When RhNb$_{4}$ [R$\bar{3}$m, rhombohedral] is calculated with DFT-PBEsol (remark: without LO-TO splitting), the highest phonon wavenumber at q = 0 (without LO–TO splitting) is 233 1/cm.

When YNpSb2 [P4/mmm] is calculated with DFT-r2SCAN (remark: doubtful; without LO-TO splitting), the highest phonon wavenumber at q = 0 (without LO–TO splitting) is 157 1/cm.

When Bi$_{2}$Rb$_{3}$Cs$_{3}$ [P3m1, trigonal] is calculated with DFT-r2SCAN (remark: without LO-TO splitting), the highest phonon wavenumber at q = 0 (without LO–TO splitting) is 79 1/cm.

When Ir$_{2}$MnHf$_{3}$ [P4/mmm, tetragonal] is calculated with DFT-PBEsol (remark: without LO-TO splitting), the highest phonon wavenumber at q = 0 (without LO–TO splitting) is 227 1/cm.